Simulation summary

At the DFT (r2SCAN) level, SrNi2Al5 [Immm] shows a formation energy of -0.51 eV/atom.
At the r²SCAN+rVV10 level, Sr3Nd4O9 [Cc] shows a formation energy of -3.41 eV/atom.
At the DFT (r2SCAN) level, Ba2Ni3N2 [Aea2] shows a formation energy of -0.49 eV/atom.
According to DFT (r2SCAN), Ca3Al2P4 [C2/c] has a formation energy of -1.19 eV/atom.
According to r²SCAN+rVV10, Ba2MgAs2 [Ibam] has a formation energy of -1.27 eV/atom.
According to DFT (r2SCAN), MnFe14Ge [Cmmm] has a formation energy of 0.00 eV/atom.
According to DFT (r2SCAN), Tb2Mg3Ni2 [Cmmm] has a formation energy of -0.27 eV/atom.
At the DFT (r2SCAN) level, Pt2CuSi4 [R-3m] shows a formation energy of -0.33 eV/atom.
At the r²SCAN+rVV10 level, Pd4Pt5 [I4/mmm] shows a formation energy of -0.02 eV/atom.
According to DFT (r2SCAN), LiPrSb [P4/nmm] has a formation energy of -1.05 eV/atom.
At the DFT (r2SCAN) level, CaUPt2Ge2 [Pmn21] shows a formation energy of -0.93 eV/atom.
At the DFT (r2SCAN) level, Ba5Al9 [R-3m] shows a formation energy of -0.28 eV/atom.
At the r²SCAN+rVV10 level, Ag2HgSnTe4 [I-42m] shows a formation energy of -0.14 eV/atom.
According to DFT (r2SCAN), BaY2ZnO5 [I4/mcm] has a formation energy of -3.13 eV/atom.
According to DFT (r2SCAN), V5C2 [C2/m] has a formation energy of -0.43 eV/atom.
At the hybrid DFT (HSE06) level, AcGaO3 [Pm-3m] shows a formation energy of -2.78 eV/atom.
At the DFT (r2SCAN) level, Ti3Ni4P4 [Pm] shows a formation energy of -1.02 eV/atom.
According to DFT (r2SCAN), LaTc2Ge2 [C2/m] has a formation energy of -0.57 eV/atom.
At the DFT (r2SCAN) level, Ba3CdO4 [R-3c] shows a formation energy of -2.33 eV/atom.
At the DFT (r2SCAN) level, Cd4SeS3 [R3m] shows a formation energy of -0.79 eV/atom.
According to DFT (r2SCAN), FeCo4Ni8 [C2/m] has a formation energy of -0.02 eV/atom.
According to DFT (r2SCAN), FeIr4 [I4/m] has a formation energy of -0.08 eV/atom.
According to hybrid DFT (HSE06), 10H-SiC [P3m1] has a formation energy of -0.28 eV/atom. In the lab, SiC (3C, F-43m) shows a formation enthalpy of -66.9 kJ/mol (300 K).
According to DFT (r2SCAN), YScSi [I4/mmm] has a formation energy of -0.74 eV/atom.
At the r²SCAN+rVV10 level, Sb4Te2S [R-3m] shows a formation energy of -0.12 eV/atom.
At the DFT (r2SCAN) level, ZrNi3Ga2 [P6/mmm] shows a formation energy of -0.44 eV/atom.
According to DFT (r2SCAN), Sr4PdO6 [R-3c] has a formation energy of -2.44 eV/atom.
According to DFT (r2SCAN), V2Cr2C3 [Cmcm] has a formation energy of -0.27 eV/atom.
According to rev-vdW-DF2, behierite (TaBO4) has a formation energy of -2.85 eV/atom.
At the r²SCAN+D4 level, Bi2GeTe4 [R-3m] shows a formation energy of -0.19 eV/atom. In experiments on it, the formation enthalpy is -114 kJ/mol.
At the DFT (r2SCAN) level, Mg2HfZr2 [I4/mmm] shows a formation energy of -0.03 eV/atom.
At the DFT (r2SCAN) level, SmAg3Se3 [R-3] shows a formation energy of -0.86 eV/atom.